Simulation summary

- subsurface F_i at the Si-terminated C49-TiSi2(021) surface, axes a < c < b, the most weakly bound atom of an adsorbed layer of 4.9 F atoms/nm² (4 per cell), with the others left on the surface, most stable site 2.37 to 4.73 Å deep: RPBE on rescaled rev-vdW-DF2 geometries (remark: the same calculation in rev-vdW-DF2 missed its lab check on pure metals; the real surface would probably be partly covered by its own adatoms) energy relative to F on the surface 4.23 eV
- interstitial F in the subsurface region of the Ni-terminated δ-Ni2Si (100) surface, axis convention b < a < c, 9.6 F atoms per nm² (5 per cell), most weakly bound atom in the most stable site within the top 2.15 Å below the surface, other atoms of the layer left on the surface: BEEF-vdW on rescaled rev-vdW-DF2 geometries (remark: the same calculation in rev-vdW-DF2 missed its lab check on pure metals; the layer reconstructs the surface, and other reconstructions may be lower; a whole plane shifted sideways, so it may depend on the slab's size; reference state: metastable, as a structure with another adatom moved lies lower) energy relative to F on the surface 2.47 eV